Calculated properties

We ran r2SCAN+rVV10 on a 5-layer stack of BN in Ab Bc Cb Bc Ab stacking (sites lettered from the bottom, anions in capitals) (remark: not checked against measurements) and found that its conduction band minimum relative to the vacuum above (at M) is -1.386 eV, its share of the conduction band minimum on layer 1 from the bottom is 6 %, its share of the conduction band minimum on layer 2 from the bottom is 23 %, its share of the conduction band minimum on layer 3 from the bottom is 42 %, its share of the conduction band minimum on layer 4 from the bottom is 23 % and its share of the conduction band minimum on layer 5 from the bottom is 6 %. When a 5-layer stack of MoS2 in AbA BcB AbA BcB AbA stacking (sites lettered from the bottom, anions in capitals) is calculated with r2SCAN+rVV10 (remark: not checked against measurements), the conduction band minimum relative to the vacuum above (at K) is -4.388 eV, the share of the conduction band minimum on layer 1 from the bottom is 0.00 %, the share of the conduction band minimum on layer 2 from the bottom is 0.00 %, the share of the conduction band minimum on layer 3 from the bottom is 100 %, the share of the conduction band minimum on layer 4 from the bottom is 0.00 % and the share of the conduction band minimum on layer 5 from the bottom is 0.00 %. We ran HSE06 on r2SCAN+rVV10 geometries on a 5-layer stack of WSe2 in AbA CaC AcA CbC BcB stacking (sites lettered from the bottom, anions in capitals) (remark: not checked against measurements) and found that its conduction band minimum relative to the vacuum above (at 0.53 of the way from Γ to K) is -3.647 eV, its share of the conduction band minimum on layer 1 from the bottom is 8 %, its share of the conduction band minimum on layer 2 from the bottom is 31 %, its share of the conduction band minimum on layer 3 from the bottom is 37 %, its share of the conduction band minimum on layer 4 from the bottom is 18 % and its share of the conduction band minimum on layer 5 from the bottom is 6 %.